Computed values

NbSCl3 in P2/c by HSE06 => calculated minimum vertical gap between the valence and conduction bands 2.06 eV
Rb2Cd(SeO3)2 in R-3m, no. 166 by HSE06 => net spin moment 0.0 μB/atom
La3IrSi in Pmc21, no. 26 by PBE => ΔH_f -0.6 eV/atom
β-NaFeO2-type MgSnN2 by r2SCAN => V/N 14 Å³ per atom
CaFe2S4 in C2/c, transition: Néel by r2SCAN linear response => linear-response Curie–Weiss temperature Θ_CW -1832 K, width of the magnon spectrum calculated by linear response 209 meV, magnon velocity from linear response 87.3 km s⁻¹
AgCuF3 in C2/c, no. 15 by r2SCAN => ferromagnetic stabilization energy at fixed geometry -29.0 meV per magnetic atom, Δ(E_AFM − E_FM) per +1% volumetric strain -0.04 meV per magnetic atom, volume change on going from antiparallel to parallel spin order -0.01 %, ratio of local moment magnitudes in the ferromagnetic state to those in the antiferromagnetic state 1.05
FeOF in Pmn21, no. 31 by r2SCAN+U => ρ 4.55 g cm⁻³, energy relative to competing phases 7 meV/atom; vs expt.: FeOF (rutile, P42/mnm): density = 4.56 g/cm³ (X-ray density, X-ray cell)
Sr3Tm2S6 in R-3c by HSE06 (remark: 4f levels left out) => calculated minimum vertical gap between the valence and conduction bands 3.23 eV